First-principles data

formula  system  functional  remark  isotropic ²⁹Si hyperfine coupling a [MHz]  axial ²⁹Si hyperfine coupling b (A∥ = a + 2b) [MHz]
diamond cubic Si  substitutional iridium dopant, charge 0, spin 1/2, about C3v symmetry, nucleus: Si with 4 Si at 2.35 to 2.36 Å, 5.86 Å from the atom with the most spin, mean of 3 alike  PBEsol on HSE06 geometries  the isotropic part lacks core polarization  -19.8  -2.98